Relaxed structures from a DFT study of interstitial Mn in MgZnSe2 (P-4m2)

They can include metastable forms and reference structures, such as a clean host or a free molecule. Learned potentials proposed many of the starting structures, and made any amorphous part.

A periodic cell (Mg12MnSe24Zn12, charge +3, atomic moments summing to 3.8 μB), relaxed in r2SCAN+rVV10 with forces of up to 0.12 eV/Å left:
49
Lattice="-4.0806 -8.1612 -5.8158 4.0806 -8.1612 5.8158 -8.1612 4.0806 5.8158" pbc="T T T"
Zn -2.073 -10.193 -2.9
Zn -6.259 -6.131 -2.808
Zn -2.026 -6.131 -2.759
Se -2.095 -12.238 -1.557
Se -6.104 -8.179 -1.562
Se -6.045 -4.081 -1.557
Se -2.05 -8.185 -1.514
Se -2.02 -4.072 -1.521
Mg -0.155 -12.125 0.001
Mg -8.111 -8.189 -0.021
Mg -4.101 -8.168 -0.006
Mg -0.047 -8.148 0.043
Mg -7.999 -4.212 -0.006
Mg -4.039 -4.117 0.015
Mg -0.005 -4.1 0.019
Mg -0.13 -0.132 -0.025
Se 0.04 -14.301 1.505
Se -4.057 -10.199 1.524
Se -0.008 -6.115 1.538
Se -8.166 -2.052 1.517
Se -0.008 -2.071 1.545
Se -4.084 -2.046 1.493
Se -0.008 -10.181 1.56
Se -8.165 -6.181 1.568
Se -4.053 -6.156 1.552
Zn -6.114 -10.197 2.736
Zn -6.093 -5.843 2.732
Zn -2.048 -10.175 2.923
Zn 2.01 -10.208 2.932
Zn -2.007 -6.096 2.939
Zn 2.013 -6.111 2.899
Zn -2.065 -2.061 2.886
Zn -5.952 -2.038 2.999
Se -6.095 -12.195 4.341
Se -2.016 -8.148 4.278
Se 2.004 -8.15 4.252
Se -6.157 -4.062 4.335
Se -2.075 -4.063 4.277
Se -6.114 0.002 4.315
Se -6.125 -8.249 4.375
Mn -6.112 -10.222 5.838
Mg 0.003 -8.158 5.804
Mg -3.949 -8.028 5.833
Mg -4.069 -4.056 5.81
Mg -0.047 -4.043 5.778
Se 0.016 -6.087 7.309
Se -4.098 -6.059 7.389
Se -4.105 -2.034 7.352
Zn -2.017 -6.349 8.549

A periodic cell (Mg12MnSe24Zn12, charge +1, atomic moments summing to 3.8 μB), relaxed in r2SCAN+rVV10 with forces of up to 0.12 eV/Å left:
49
Lattice="-4.0806 -8.1612 -5.8158 4.0806 -8.1612 5.8158 -8.1612 4.0806 5.8158" pbc="T T T"
Zn -2.052 -10.217 -2.888
Zn -6.146 -6.138 -2.922
Se -6.106 -8.166 -1.565
Se -6.071 -4.101 -1.567
Se -2.011 -4.1 -1.562
Se -2.079 -12.242 -1.505
Se -2.046 -8.162 -1.544
Mg -4.087 -8.165 -0.009
Mg -0.021 -8.138 0.006
Mg -8.014 -4.256 0.045
Mg -4.039 -4.103 -0.03
Mg -0.086 -0.172 0.045
Mg -0.122 -12.079 0.07
Se 0.058 -14.293 1.414
Se -8.182 -2.052 1.413
Se -4.113 -10.184 1.544
Se -4.054 -6.125 1.513
Se 0.01 -6.117 1.538
Se -4.077 -2.054 1.48
Se -0.051 -10.114 1.609
Se -8.14 -6.217 1.594
Se -0.026 -2.131 1.586
Zn -6.074 -6.03 2.849
Zn -6.14 -10.184 2.909
Zn -2.103 -10.166 2.947
Zn 2.011 -10.19 2.936
Zn -2.022 -6.107 2.908
Zn 2.045 -6.109 2.915
Zn -10.184 -2.058 2.909
Zn -6.054 -2.056 2.896
Zn -2.079 -2.079 2.918
Se -2.052 -8.128 4.306
Se 2.036 -8.149 4.294
Se -6.148 -4.052 4.282
Se -2.085 -4.091 4.305
Se -6.115 -0.04 4.265
Se -6.087 -12.505 4.487
Se -6.124 -7.889 4.513
Mn -6.098 -10.202 5.378
Mg 0 -8.161 5.795
Mg -4.111 -4.04 5.823
Mg -0.048 -4.046 5.816
Mg -8.149 -0.03 5.806
Mg -4.061 -0.023 5.788
Mg -3.984 -7.983 5.904
Se 0.017 -6.112 7.31
Se -4.077 -6.013 7.43
Se -4.082 -2.019 7.358
Zn -2 -6.218 8.66

A periodic cell (Mg12MnSe24Zn12, charge -1, atomic moments summing to 3.7 μB), relaxed in r2SCAN+rVV10:
49
Lattice="-4.0806 -8.1612 -5.8158 4.0806 -8.1612 5.8158 -8.1612 4.0806 5.8158" pbc="T T T"
Zn -6.299 -6.092 -2.961
Mn -3.671 -7.841 -2.82
Se -2.059 -12.208 -1.673
Se -6.092 -8.197 -1.559
Se -1.973 -4.23 -1.594
Se -6.091 -4.102 -1.562
Se -2.105 -8.647 -1.098
Mg -3.975 -12.264 -0.081
Mg -0.11 -12.166 -0.142
Mg -4.016 -4.159 -0.074
Mg -8.139 -8.189 0.022
Mg -8.125 -4.055 -0.038
Mg -0.006 -4.042 0.023
Mg 0.011 -8.141 0.089
Mg -4.167 -8.241 0.233
Se -0.293 -14.227 1.357
Se -7.889 -6.143 1.438
Se -7.926 -1.966 1.429
Se 0.04 -10.246 1.534
Se 0.065 -6.088 1.541
Se -4.097 -2.109 1.48
Se -4.134 -10.339 1.617
Se -4.009 -6.106 1.575
Se -0.116 -2.036 1.581
Zn -9.904 -4.861 1.986
Zn -9.996 -2.228 2.695
Zn 2.031 -10.315 2.947
Zn -6.165 -10.247 2.946
Zn -2.017 -10.233 2.857
Zn -1.946 -6.117 2.906
Zn -2.133 -2.186 2.891
Zn -6.04 -2.021 2.944
Zn -6.017 -6.115 2.975
Zn 2.064 -6.135 3.028
Se -1.985 -8.185 4.228
Se -6.121 -12.301 4.26
Se 2.059 -8.255 4.269
Se -6.101 -8.187 4.312
Se -6.134 -4.061 4.327
Se -6.092 0.018 4.322
Se -2.059 -4.132 4.358
Mg -4.01 -8.117 5.749
Mg 0.031 -8.219 5.789
Mg -8.135 4.03 5.805
Mg -4.099 -4.093 5.86
Se -0.11 -6.163 7.273
Se -4.122 -6.149 7.334
Se -4.081 -2.059 7.353
Zn -2.091 -6.148 8.686

A periodic cell (Mg12MnSe24Zn12, charge -3, atomic moments summing to 3.7 μB), relaxed in r2SCAN+rVV10:
49
Lattice="-4.0806 -8.1612 -5.8158 4.0806 -8.1612 5.8158 -8.1612 4.0806 5.8158" pbc="T T T"
Mn -4.019 -8.431 -3.038
Zn -6.403 -5.876 -2.836
Zn -2.177 -10.026 -2.745
Se -2.204 -4.136 -1.702
Se -1.896 -12.254 -1.499
Se -6.207 -7.897 -1.504
Se -6.162 -3.954 -1.407
Se -1.989 -7.69 -1.297
Mg -4.119 -8.259 -0.059
Mg -0.246 -3.981 -0.142
Mg -3.979 -12.271 0.013
Mg -8.199 -8.024 0
Mg -8.241 -4.083 0.031
Mg 0.029 -8.073 0.071
Mg -4.018 -4.01 0.06
Se -0.933 -1.929 1.107
Se -0.36 -14.221 1.542
Se -0.034 -10.144 1.522
Se -4.041 -6.168 1.532
Se 0.056 -5.96 1.512
Se -8.151 -1.972 1.495
Se -4.024 -10.221 1.575
Se -8.137 -6.096 1.649
Se -4.183 -2.087 1.678
Zn -10.132 -3.346 1.908
Zn -6.096 -10.189 2.864
Zn -1.985 -6.178 2.872
Zn -6.046 -6.118 2.909
Zn -6.183 -2.01 2.906
Zn -2.014 -10.153 2.986
Zn 1.968 -10.198 3.018
Zn -0.674 -2.337 3.733
Se -6.088 -12.275 4.119
Se 2.105 -8.054 4.193
Se -6.066 -8.189 4.311
Se -1.886 -8.141 4.335
Se -6.136 -4.079 4.327
Se -6.217 0.059 4.35
Se -2.017 -4.266 4.38
Mg -8.025 -12.178 5.772
Mg -3.983 -8.148 5.777
Mg -4.078 -4.055 5.804
Mg 0.219 -8.328 5.928
Mg -8.084 -8.166 5.899
Se -0.126 -6.169 7.29
Se -4.201 -6.111 7.295
Se -4.031 -1.973 7.26
Zn -2.164 -6.188 8.624
Zn -6.066 -1.959 8.683

A periodic cell (Mg12MnSe24Zn12, charge +5, atomic moments summing to 2.4 μB), relaxed in r2SCAN+rVV10:
49
Lattice="-4.0806 -8.1612 -5.8158 4.0806 -8.1612 5.8158 -8.1612 4.0806 5.8158" pbc="T T T"
Zn -6.237 -6.163 -2.842
Zn -2.024 -6.11 -2.781
Se -2.131 -12.228 -1.558
Se -6.094 -8.202 -1.575
Se -2.051 -8.173 -1.556
Se -6.028 -4.101 -1.583
Se -2.018 -4.059 -1.536
Mg -0.171 -12.105 -0.011
Mg -8.11 -8.19 -0.014
Mg -4.077 -8.18 -0.025
Mg -0.043 -8.133 -0.004
Mg -7.976 -4.208 0.007
Mg -4.034 -4.144 -0.002
Mg -0.116 -0.133 -0.025
Se 0.053 -14.276 1.479
Se -4.073 -2.071 1.493
Se -8.187 -2.019 1.484
Se -4.075 -10.188 1.555
Se -0.019 -10.148 1.556
Se -8.149 -6.187 1.572
Se -4.064 -6.177 1.577
Se -0.014 -6.116 1.551
Se -0.006 -2.089 1.553
Zn -6.135 -10.198 2.782
Zn -6.1 -5.99 2.838
Zn -2.051 -10.189 2.905
Zn 1.992 -10.195 2.911
Zn -10.205 -6.118 2.899
Zn -2.013 -6.104 2.917
Zn 2.008 -6.098 2.903
Zn -2.049 -2.092 2.883
Zn -5.952 -2.052 2.993
Se -2.014 -8.156 4.274
Se 2.007 -8.147 4.252
Se -6.153 -4.077 4.307
Se -2.096 -4.084 4.285
Se -6.099 -0.018 4.301
Se -6.078 -12.183 4.356
Se -6.137 -8.208 4.365
Mn -6.112 -10.201 5.83
Mg 0.014 -8.159 5.807
Mg -3.96 -7.974 5.833
Mg -4.1 -4.037 5.84
Mg -0.058 -4.044 5.809
Mg -8.153 -0.017 5.798
Se 0.006 -6.094 7.326
Se -4.089 -6.032 7.424
Se -4.112 -2.019 7.381
Zn -2.02 -6.288 8.622

A periodic cell (Mg12MnSe24Zn12, charge +5, atomic moments summing to 3.7 μB), relaxed in r2SCAN+rVV10 with forces of up to 0.13 eV/Å left:
49
Lattice="-4.0806 -8.1612 -5.8158 4.0806 -8.1612 5.8158 -8.1612 4.0806 5.8158" pbc="T T T"
Zn -6.415 -6.129 -2.727
Zn -2.01 -6.126 -2.647
Se -6.085 -8.191 -1.594
Se -6.039 -4.077 -1.562
Se -2.031 -12.246 -1.525
Se -2.017 -8.203 -1.485
Se -1.995 -4.055 -1.468
Mg -8.08 -8.173 -0.009
Mg -4.085 -8.164 -0.026
Mg -7.989 -4.199 0.016
Mg -4.036 -4.144 0.019
Mg -0.081 -0.163 0.028
Mg -0.116 -12.09 0.053
Mg -0.02 -8.133 0.066
Se 0.164 -14.292 1.519
Se -4.028 -10.191 1.509
Se -4.07 -2.057 1.478
Se -8.285 -2.023 1.495
Se 0.023 -10.149 1.621
Se -8.146 -6.172 1.563
Se -4.035 -6.173 1.568
Se 0.032 -6.119 1.621
Se 0.041 -2.108 1.591
Zn -6.115 -10.208 2.644
Zn -6.087 -5.818 2.708
Zn -2.046 -10.167 2.912
Zn -10.175 -6.132 2.936
Zn -2 -6.101 2.937
Zn -2.04 -2.082 2.851
Zn 2.035 -10.195 2.972
Zn -5.739 -2.054 3.157
Se -6.08 -12.092 4.344
Se -6.121 -8.314 4.344
Se -2.015 -8.15 4.292
Se 2.061 -8.146 4.302
Se -6.149 -4.085 4.346
Se -2.074 -4.064 4.273
Se -6.09 0.006 4.323
Mg -0.02 -4.02 5.74
Mn -6.106 -10.199 5.832
Mg 0.027 -8.154 5.795
Mg -3.962 -7.99 5.832
Mg -4.059 -4.073 5.827
Mg -8.128 -0.044 5.854
Se 0.01 -6.066 7.279
Se -4.108 -2.034 7.32
Se -4.096 -6.056 7.418
Zn -2.008 -6.438 8.488
Zn -6.079 -2.036 8.744

A periodic cell (Mg12MnSe24Zn12, charge -2, atomic moments summing to 4.3 μB), relaxed in r2SCAN+rVV10 with forces of up to 0.13 eV/Å left:
49
Lattice="-4.0806 -8.1612 -5.8158 4.0806 -8.1612 5.8158 -8.1612 4.0806 5.8158" pbc="T T T"
Zn -6.249 -6.023 -3.003
Mn -3.598 -8.061 -2.691
Se -1.943 -12.558 -1.629
Se -6.142 -8.13 -1.568
Se -2.018 -4.115 -1.634
Se -6.067 -4.032 -1.579
Se -2.5 -9.432 -0.963
Mg -0.408 -8.064 -0.353
Mg -3.853 -11.916 -0.144
Mg -8.1 -4.028 -0.063
Mg -4.003 -4.046 -0.08
Mg -0.078 -12.254 -0.015
Mg -0.044 -4.082 -0.042
Mg -0.028 -0.045 0.027
Mg -4.279 -8.225 0.313
Se 0.002 -10.127 1.411
Se -7.817 -6.157 1.376
Se 0.046 -6.189 1.41
Se -7.977 -1.942 1.368
Se -3.96 -6.037 1.541
Se -0.087 -2.078 1.536
Se -4.095 -2.007 1.482
Se -0.08 -14.303 1.556
Se -4.227 -10.259 1.823
Zn -9.714 -4.813 2.149
Zn 1.964 -10.276 2.844
Zn -1.977 -10.152 2.843
Zn -1.878 -6.045 2.874
Zn -2.1 -2.109 2.853
Zn -6.1 -2.042 2.878
Zn -5.974 -6.096 2.952
Zn -6.267 -10.235 3.076
Zn -9.625 -2.442 3.304
Se -1.965 -8.097 4.226
Se -6.164 -12.322 4.33
Se 2.038 -8.314 4.283
Se -6.127 -8.131 4.347
Se -6.177 -4.063 4.298
Se -1.98 -4.053 4.329
Se -6.118 0.024 4.262
Mg -4.003 -8.088 5.733
Mg 0.026 -8.085 5.808
Mg -4.084 -4.1 5.763
Mg -4.117 -0.053 5.816
Se -0.069 -5.972 7.23
Se -4.108 -6.106 7.302
Se -4.063 -2.101 7.304
Zn -2.059 -6.11 8.652
Zn -6.123 -2.26 8.701

A periodic cell (Mg12MnSe24Zn12, atomic moments summing to 3 μB), relaxed in r2SCAN+rVV10:
49
Lattice="-4.0806 -8.1612 -5.8158 4.0806 -8.1612 5.8158 -8.1612 4.0806 5.8158" pbc="T T T"
Zn -6.043 -5.993 -2.87
Zn -2.089 -5.951 -2.881
Mn -4.032 -7.447 -2.819
Se -2.093 -12.293 -1.587
Se -2.007 -3.947 -1.485
Se -6.059 -8.332 -1.433
Se -2.091 -8.346 -1.421
Se -6.145 -4.015 -1.433
Mg -8.14 -8.163 0.018
Mg 0.001 -8.126 0.008
Mg -4.061 -4.113 -0.006
Mg -8.208 -4.041 0.051
Mg -4.08 -8.325 0.181
Se -0.032 -14.227 1.07
Se -0.025 -10.187 1.507
Se -4.055 -6.16 1.51
Se -8.159 -6.118 1.526
Se -0.033 -6.075 1.493
Se -0.027 -1.938 1.538
Se -4.073 -10.35 1.626
Se -4.076 -2.092 1.559
Se -8.185 -2.022 1.593
Zn -6.151 -10.26 2.927
Zn -10.198 -6.198 2.892
Zn -2.04 -6.171 2.922
Zn -6.091 -6.121 2.874
Zn -6.121 -2.053 2.925
Zn -2.022 -10.204 2.961
Zn -2.071 -2.16 2.96
Se -6.083 -8.165 4.229
Se 1.954 -8.177 4.199
Se -6.093 -12.321 4.253
Se -2.025 -8.175 4.323
Se -2.027 -4.171 4.324
Se -6.132 -4.105 4.288
Se -6.09 -0.011 4.305
Mg -8.17 -7.993 5.643
Mg -4.088 -8.195 5.819
Mg 0.02 -4.166 5.844
Mg -4.087 -4.107 5.81
Mg -8.128 0.071 5.822
Mg 0.02 -8.208 5.851
Se -4.064 -6.145 7.323
Se -4.084 -2.064 7.33
Se 0.067 -6.186 7.383
Zn -2.001 -6.177 8.677
Zn -6.123 -6.106 8.653
Zn -6.142 -2.066 8.668
Mg -4.126 -4.132 11.413

A periodic cell (Mg12MnSe24Zn12, atomic moments summing to 4.3 μB), relaxed in r2SCAN+rVV10 with forces of up to 0.13 eV/Å left:
49
Lattice="-4.0806 -8.1612 -5.8158 4.0806 -8.1612 5.8158 -8.1612 4.0806 5.8158" pbc="T T T"
Zn -6.162 -6.136 -2.906
Se -2.004 -4.097 -1.569
Se -2.071 -12.236 -1.505
Se -6.124 -8.177 -1.535
Se -2.038 -8.158 -1.545
Se -6.094 -4.086 -1.539
Mg -4.084 -8.18 -0.013
Mg -0.004 -8.146 0.001
Mg -8.059 -4.236 0.04
Mg -4.037 -4.088 -0.045
Mg -0.055 -0.149 0.038
Mg -0.089 -12.098 0.058
Se -8.164 -2.043 1.427
Se 0.013 -14.291 1.455
Se -4.126 -10.188 1.548
Se -4.033 -6.118 1.476
Se 0.014 -6.12 1.539
Se -4.055 -2.052 1.476
Se -0.063 -10.125 1.608
Se -8.131 -6.203 1.579
Se -0.022 -2.121 1.583
Zn -6.05 -6.013 2.845
Zn 2.02 -10.189 2.914
Zn -10.194 -6.131 2.914
Zn -2.026 -6.109 2.901
Zn -10.183 -2.056 2.887
Zn -6.05 -2.052 2.902
Zn -2.07 -2.074 2.926
Zn -6.154 -10.191 2.976
Zn -2.117 -10.167 2.951
Se 2.046 -8.156 4.293
Se -2.056 -8.126 4.311
Se -2.083 -4.096 4.309
Se -6.143 -4.043 4.279
Se -6.115 -0.054 4.274
Se -6.092 -12.563 4.459
Se -6.125 -7.825 4.479
Mn -6.111 -10.196 5.43
Mg 0.006 -8.164 5.791
Mg -4.125 -4.048 5.819
Mg -0.042 -4.049 5.821
Mg -8.139 -0.027 5.803
Mg -4.084 -0.028 5.803
Mg -4.018 -7.994 5.882
Se 0.014 -6.123 7.295
Se -4.08 -6.029 7.407
Se -4.082 -2.032 7.356
Zn -2.001 -6.237 8.669
Zn -6.103 -2.029 8.733

A periodic cell (Mg12MnSe24Zn12, charge +2, atomic moments summing to 4.5 μB), relaxed in r2SCAN+rVV10:
49
Lattice="-4.0806 -8.1612 -5.8158 4.0806 -8.1612 5.8158 -8.1612 4.0806 5.8158" pbc="T T T"
Mn -4.074 -8.163 -2.908
Zn -6.238 -6.005 -2.91
Se -2.059 -12.281 -1.529
Se -6.119 -8.163 -1.5
Se -2.028 -8.159 -1.496
Se -6.11 -4.064 -1.504
Se -2.054 -4.044 -1.526
Mg -8.159 -4.071 0
Mg -4.079 -4.082 0.015
Mg -4.077 -8.156 0.201
Se -0.001 -14.28 1.493
Se -0.025 -10.235 1.533
Se -8.12 -6.107 1.526
Se -0.023 -6.083 1.528
Se -8.13 -2.035 1.515
Se -4.103 -2.032 1.516
Se 0.002 -2.046 1.491
Se -4.075 -10.246 1.554
Se -4.081 -6.076 1.572
Zn -6.12 -10.206 2.905
Zn -2.048 -10.193 2.928
Zn -10.087 -6.233 2.907
Zn -2.042 -6.134 2.931
Zn -2.149 -2.162 2.908
Zn -6.117 -2.049 2.928
Zn -10.087 -1.926 2.897
Zn -6.106 -6.126 2.955
Se 1.991 -8.163 4.231
Se -6.075 -12.251 4.258
Se -6.102 -8.181 4.284
Se -2.041 -8.165 4.283
Se -6.145 -4.077 4.299
Se -2.047 -4.103 4.312
Se -6.081 0.013 4.267
Mg -8.151 -8.086 5.729
Mg -8.138 -0.075 5.718
Mg -4.067 -8.151 5.809
Mg -0.01 -8.169 5.791
Mg -4.101 -4.091 5.817
Mg -0.01 -4.081 5.819
Mg -8.079 -4.081 5.919
Mg -4.15 -0.01 5.892
Se -4.078 -6.125 7.334
Se -0.014 -6.135 7.312
Se -4.069 -2.058 7.343
Zn -6.115 -6.115 8.673
Zn -2.048 -6.116 8.694
Zn -6.121 -2.05 8.677
Mg -4.089 -4.081 11.42

A periodic cell (Mg12MnSe24Zn12, charge +4, atomic moments summing to 3 μB), relaxed in r2SCAN+rVV10 with forces of up to 0.13 eV/Å left:
49
Lattice="-4.0806 -8.1612 -5.8158 4.0806 -8.1612 5.8158 -8.1612 4.0806 5.8158" pbc="T T T"
Zn -2.061 -10.198 -2.885
Zn -6.463 -6.126 -2.697
Zn -2.014 -6.128 -2.637
Se -2.064 -12.248 -1.564
Se -6.103 -8.186 -1.589
Se -6.05 -4.077 -1.558
Se -2.045 -8.204 -1.487
Se -2.011 -4.051 -1.483
Mg -0.15 -12.114 0.014
Mg -8.098 -8.174 -0.013
Mg -4.109 -8.159 -0.007
Mg -8.009 -4.201 -0.001
Mg -4.043 -4.143 0.026
Mg -0.124 -0.145 -0.012
Mg -0.056 -8.15 0.085
Mg 0 -4.107 0.058
Se 0.173 -14.297 1.49
Se -4.042 -10.205 1.493
Se -8.279 -2.033 1.492
Se -4.094 -2.049 1.478
Se 0.003 -10.193 1.581
Se -8.174 -6.166 1.556
Se -4.052 -6.166 1.565
Se 0.001 -6.119 1.561
Se 0.013 -2.067 1.554
Zn -6.124 -10.208 2.629
Zn -6.102 -5.752 2.661
Zn -2.055 -10.175 2.907
Zn -1.997 -6.099 2.944
Zn 2.029 -6.117 2.902
Zn -2.053 -2.077 2.857
Zn 2.007 -10.204 2.957
Zn -5.766 -2.032 3.156
Se -6.1 -12.114 4.322
Se -6.131 -8.331 4.341
Se -2.023 -8.161 4.271
Se 2.024 -8.145 4.259
Se -6.181 -4.068 4.344
Se -2.081 -4.06 4.26
Se -6.117 0.028 4.326
Mg -0.035 -4.026 5.732
Mn -6.106 -10.22 5.818
Mg 0.008 -8.165 5.783
Mg -3.961 -8.011 5.811
Mg -4.066 -4.071 5.798
Se -0.01 -6.078 7.27
Se -4.126 -2.04 7.309
Se -4.124 -6.066 7.38
Zn -2.041 -6.434 8.468

A periodic cell (Mg12MnSe24Zn12, charge +1, atomic moments summing to 3.8 μB), relaxed in r2SCAN+rVV10:
49
Lattice="-4.0806 -8.1612 -5.8158 4.0806 -8.1612 5.8158 -8.1612 4.0806 5.8158" pbc="T T T"
Zn -6.119 -6.146 -2.955
Zn -2.066 -6.189 -2.927
Se -6.215 -8.25 -1.573
Se -6.177 -4.143 -1.569
Se -2.049 -4.132 -1.589
Se -2.035 -12.3 -1.521
Se -2.092 -8.196 -1.514
Mg -4.111 -4.254 -0.119
Mg -4.117 -8.257 0.007
Mg -0.039 -8.219 -0.005
Mg -8.167 -4.107 0.016
Mg -0.12 -4.138 0.044
Mg -8.156 -8.101 0.175
Se -3.777 -2.136 1.257
Se -0.025 -14.337 1.51
Se -4.107 -10.308 1.494
Se -0.02 -10.258 1.507
Se -4.095 -6.2 1.504
Se 0.006 -6.179 1.515
Se -8.186 -2.081 1.534
Se 0.125 -2.078 1.509
Se -8.099 -6.072 1.617
Zn -1.861 -2.191 2.848
Zn -2.06 -10.259 2.857
Zn -6.11 -10.178 2.913
Zn -2.041 -6.201 2.863
Zn -6.191 -2.157 2.921
Mn -4.441 -0.445 2.88
Zn -10.141 -6.161 2.958
Zn -6.068 -6.151 2.964
Se -2.071 -8.235 4.243
Se 2.128 -8.179 4.182
Se -6.111 -12.173 4.31
Se -6.095 -8.183 4.313
Se -2.047 -4.168 4.256
Se -6.13 -4.126 4.328
Se -6.148 0.235 4.489
Mg 0.063 -8.226 5.573
Mg -8.152 -8.213 5.806
Mg -4.058 -8.209 5.834
Mg -0.012 -4.174 5.777
Mg -4.074 -4.088 5.803
Mg -8.162 4.038 5.804
Se -0.064 -6.281 7.33
Se -4.081 -6.141 7.315
Se -4.048 -2.058 7.329
Zn -6.135 -6.163 8.673
Zn -6.093 -2.041 8.672
Zn -2.146 -5.988 8.765

A periodic cell (Mg12MnSe24Zn12, charge -1, atomic moments summing to 3.8 μB), relaxed in r2SCAN+rVV10 with forces of up to 0.14 eV/Å left:
49
Lattice="-4.0806 -8.1612 -5.8158 4.0806 -8.1612 5.8158 -8.1612 4.0806 5.8158" pbc="T T T"
Zn -6.062 -6.164 -2.833
Se -2.081 -12.196 -1.738
Se -6.132 -8.17 -1.488
Se -2.03 -8.174 -1.504
Se -2.043 -4.036 -1.516
Se -6.119 -3.96 -1.427
Mg -4.035 -12.193 -0.057
Mg -0.167 -12.22 0.011
Mg -8.18 -8.124 0.018
Mg -4.08 -8.105 0.009
Mg -8.201 -3.989 -0.013
Mg -4.063 -4.006 0.029
Mg -0.034 -4.048 0.022
Se -4.241 -10.105 1.518
Se 0.097 -10.117 1.529
Se -4.116 -6.062 1.521
Se -0.078 -6.107 1.493
Se -8.153 -6.047 1.48
Se -8.116 -1.981 1.546
Se -4.058 -1.964 1.54
Se -0.042 -1.977 1.485
Se 0.144 -14.3 1.569
Zn -2.134 -12.14 1.753
Zn -10.216 -6.054 2.81
Zn 1.976 -6.111 2.827
Zn -6.22 -10.122 2.923
Mn -2.066 -9.953 2.932
Zn -6.148 -6.094 2.909
Zn -2.087 -6.053 2.914
Zn -10.116 -2.039 2.948
Zn -6.085 -1.984 2.913
Zn -2.036 -2.006 2.913
Zn 2.037 -10.097 2.968
Se -6.15 -12.198 4.267
Se -6.228 -8.102 4.328
Se 1.998 -8.056 4.344
Se -6.11 -4.038 4.263
Se -2.039 -4.026 4.29
Se -6.149 0.018 4.341
Se -2.115 -7.968 4.404
Mg -8.158 -12.173 5.806
Mg -8.133 -4.063 5.8
Mg -4.083 -4.064 5.803
Mg -4.178 -8.102 5.851
Mg -0.057 -8.062 5.864
Se -4.135 -2.028 7.308
Se -4.145 -6.064 7.367
Se -0.115 -6.068 7.415
Zn -2.133 -6.128 8.734

A periodic cell (Mg12MnSe24Zn12, charge -1, atomic moments summing to 3.7 μB), relaxed in r2SCAN+rVV10 with forces of up to 0.12 eV/Å left:
49
Lattice="-4.0806 -8.1612 -5.8158 4.0806 -8.1612 5.8158 -8.1612 4.0806 5.8158" pbc="T T T"
Zn -2.106 -10.275 -2.989
Zn -6.056 -6.139 -2.82
Se -2.066 -8.222 -1.693
Se -2.095 -12.26 -1.521
Se -2.017 -4.196 -1.49
Se -6.109 -4.097 -1.487
Se -5.992 -8.15 -1.428
Mg -8.157 -4.133 -0.01
Mg -4.083 -4.074 0.008
Mg -0.032 -0.07 0.012
Mg -3.838 -8.2 0.149
Mg -0.298 -8.239 0.142
Se -4.351 -10.386 1.422
Se -0.001 -14.352 1.501
Se 0.281 -10.383 1.453
Se -8.218 -6.19 1.493
Se -8.139 -2.072 1.487
Se -0.079 -2.109 1.5
Se -4.25 -6.056 1.557
Se 0.015 -6.105 1.57
Se -4.097 -2.061 1.567
Mn -2.039 -11 2.156
Zn -2.077 -8.548 2.218
Zn -2.136 -5.97 2.839
Zn -10.187 -2.09 2.827
Zn -6.234 -10.345 2.921
Zn 2.026 -6.129 2.921
Zn -6.146 -2.139 2.943
Zn -6.249 -6.107 2.96
Zn -2.06 -1.95 2.96
Se -6.14 -8.25 4.223
Se -6.148 -12.338 4.333
Se 2.01 -8.196 4.31
Se -2.151 -3.998 4.266
Se -6.079 -0.069 4.287
Se -6.3 -4.117 4.395
Se -2.063 -7.768 4.572
Mg -8.168 -8.281 5.75
Mg -4.171 -8.157 5.84
Mg -4.177 -4.15 5.811
Mg -0.11 -4.248 5.755
Mg -8.113 -0.065 5.809
Mg -4.019 -0.072 5.803
Mg 0.01 -8.184 5.884
Se -4.151 -2.105 7.336
Se 0.073 -6.171 7.421
Se -4.057 -6.142 7.405
Zn -1.992 -6.191 8.719
Zn -6.021 -6.207 8.833

A periodic cell (Mg12MnSe24Zn12, charge +1, atomic moments summing to 3.8 μB), relaxed in r2SCAN+rVV10:
49
Lattice="-4.0806 -8.1612 -5.8158 4.0806 -8.1612 5.8158 -8.1612 4.0806 5.8158" pbc="T T T"
Zn -2.042 -10.293 -2.873
Zn -2.052 -6.209 -2.896
Zn -6.145 -6.103 -2.934
Se -6.272 -8.152 -1.586
Se -2.07 -12.333 -1.499
Se -2.06 -8.245 -1.456
Se -2.05 -4.178 -1.52
Se -6.133 -4.093 -1.539
Mg -4.278 -8.29 -0.131
Mg -0.008 -12.362 0.003
Mg -8.162 -4.159 -0.006
Mg -4.094 -4.161 -0.034
Mg -0.047 -4.162 0.023
Mg -0.001 -0.094 0.025
Se -0.008 -14.378 1.549
Se 0.118 -10.288 1.472
Se -4.23 -10.233 1.515
Se -8.173 -6.191 1.545
Se -4.033 -6.237 1.528
Se -8.184 -2.141 1.544
Se -4.114 -2.128 1.495
Zn -2.069 -7.985 1.594
Se -0.08 -6.251 1.559
Se -0.002 -2.128 1.561
Mn -2.037 -10.16 2.804
Zn -2.085 -2.006 2.844
Zn -6.23 -10.326 2.94
Zn -6.144 -6.28 2.912
Zn -6.135 -2.092 2.887
Zn 2.007 -6.232 2.979
Zn -2.069 -5.916 3.181
Se -6.015 -4.181 4.196
Se -6.138 -12.347 4.311
Se -6.137 -8.277 4.298
Se 2.034 -8.267 4.319
Se -6.181 -0.098 4.307
Se -2.065 -8.094 4.381
Se -2.058 -3.921 4.397
Mg -8.003 -4.218 5.693
Mg -4.163 -0.068 5.841
Mg -4.144 -8.248 5.872
Mg 0.021 -8.217 5.855
Mg -4.113 -4.141 5.885
Mg 0.005 -4.132 5.87
Se -4.068 -6.198 7.356
Se -0.031 -6.175 7.351
Se -4.173 -2.097 7.373
Zn -6.07 -6.218 8.75
Zn -2.051 -6.215 8.749
